Calculated properties

tetragonal FeMn2Ta3 (P4/mmm, tetragonal) | DFT-PBEsol | ρ_calc 14.17 g/cm3 | mean nearest-neighbour (NN) spacing 2.615 Å | unit-cell edge length a 3.030 Å | c 9.044 Å | average nearest-neighbor distance at the 8-coordinate Ta site 2.620 Å
trigonal O (oxygen) (P3221, trigonal) | HSE06+D3 | ρ_calc 2.097 g/cm3 | mean nearest-neighbour (NN) spacing 1.404 Å | unit-cell edge length a 6.606 Å | c 3.017 Å | average nearest-neighbor distance at the 2-coordinate O site 1.404 Å [experimental value: O (solid): density 1.568 g/cm³ (0 K)]
Sr4SSe3 (Pmmm) | DFT (r2SCAN) | ρ_calc 4.279 g/cm3 | mean nearest-neighbour (NN) spacing 3.088 Å | unit-cell edge length a 4.393 Å | length of lattice vector b 6.221 Å | c 8.795 Å | average distance from Sr to its 6 nearest neighbors 3.109 Å
Ca2PdPtGe6 (Amm2) | DFT-PBEsol | ρ_calc 6.947 g/cm3 | mean nearest-neighbour (NN) spacing 2.606 Å | unit-cell edge length a 6.205 Å | length of lattice vector b 6.240 Å | c 10.09 Å | average distance from Ca to its 17 nearest neighbors 3.361 Å
tetragonal AlZn2Rh4Hf (P4/mmm, tetragonal) | DFT (r2SCAN) | ρ_calc 10.97 g/cm3 | mean nearest-neighbour (NN) spacing 2.618 Å | unit-cell edge length a 4.290 Å | c 6.148 Å | average nearest-neighbor distance at the 8-coordinate Al site 2.596 Å
ZrCuPdAl (F-43m) | DFT (r2SCAN) | ρ_calc 7.568 g/cm3 | mean nearest-neighbour (NN) spacing 2.738 Å | unit-cell edge length a 6.324 Å | average nearest-neighbor distance at the 12-coordinate Cu site 2.880 Å
W2Nb2Si7Ge (I4mm) | DFT (r2SCAN) | ρ_calc 8.033 g/cm3 | mean nearest-neighbour (NN) spacing 2.631 Å | unit-cell edge length a 4.596 Å | c 16.11 Å | average nearest-neighbor distance at the 10-coordinate Nb site 2.690 Å
orthorhombic Ag4AuPd3Sc4 (Imm2, orthorhombic) | DFT (r2SCAN) | ρ_calc 8.744 g/cm3 | mean nearest-neighbour (NN) spacing 2.816 Å | unit-cell edge length a 4.911 Å | length of lattice vector b 9.825 Å | c 8.875 Å | average distance from Au to its 10 nearest neighbors 2.891 Å
triclinic H2InI5 (P1, triclinic) | r2SCAN+D3(BJ) | ρ_calc 4.297 g/cm3 | mean nearest-neighbour (NN) spacing 2.119 Å | unit-cell edge length a 5.922 Å | length of lattice vector b 7.495 Å | c 7.613 Å | average distance from the I site to the atoms in its nearest-neighbour shell 2.253 Å
tetragonal ordered W2Si0.25Ge0.75 (P422, tetragonal) | DFT (r2SCAN) | ρ_calc 15.79 g/cm3 | mean nearest-neighbour (NN) spacing 2.541 Å | unit-cell edge length a 6.024 Å | c 4.974 Å | average nearest-neighbor distance at the 5-coordinate W site 2.604 Å
cubic GaNiRhZr (F-43m, cubic) | DFT (r2SCAN) | ρ_calc 8.991 g/cm3 | mean nearest-neighbour (NN) spacing 2.684 Å | unit-cell edge length a 6.200 Å | average nearest-neighbor distance at the 8-coordinate Ga site 2.684 Å
rhombohedral CoY6O12 (R-3, rhombohedral) | DFT (r2SCAN) | ρ_calc 5.239 g/cm3 | mean nearest-neighbour (NN) spacing 2.070 Å | unit-cell edge length a 9.638 Å | c 9.272 Å | average nearest-neighbor distance at the 7-coordinate Y site 2.323 Å
Ti3RuZnCd (I4/mmm) | DFT-PBEsol | ρ_calc 7.432 g/cm3 | mean nearest-neighbour (NN) spacing 2.706 Å | unit-cell edge length a 4.348 Å | c 19.97 Å | average distance from Zn to its 8 nearest neighbors 2.796 Å | average distance from Cd to its 8 nearest neighbors 2.796 Å
hexagonal InRe (P6/mmm, hexagonal) | DFT (r2SCAN) | ρ_calc 12.25 g/cm3 | mean nearest-neighbour (NN) spacing 2.768 Å | unit-cell edge length a 5.453 Å | c 4.755 Å | average nearest-neighbor distance at the 10-coordinate Re site 2.776 Å
PtNi (R-3m) | DFT (r2SCAN) | ρ_calc 15.74 g/cm3 | mean nearest-neighbour (NN) spacing 2.631 Å | unit-cell edge length a 2.700 Å | c 12.71 Å | average nearest-neighbor distance at the 12-coordinate Pt site 2.666 Å
trigonal Sn3Mg3S2Se4 (P-3m1, trigonal) | DFT (r2SCAN) | ρ_calc 4.883 g/cm3 | mean nearest-neighbour (NN) spacing 2.819 Å | unit-cell edge length a 3.976 Å | c 20.10 Å | average nearest-neighbor distance at the 6-coordinate Mg site 2.726 Å